DFT results

DFT-PBEsol run on LaSiGeNbO8 (space group I-4m2) finished: Debye temperature derived from elastic moduli = 463.2 K